First-principles data

* CLi3MnO7Si (P2_1/m): r2SCAN+U hole mass parallel to the c-axis 8.2 m_0
* NiFeCrO4 (P21): r2SCAN+U hole effective mass at 2° from the c axis 2.9 m_0, hole effective mass along [010] 9.2 m_0, hole eff. mass (2° from bc-plane normal) 23 m_0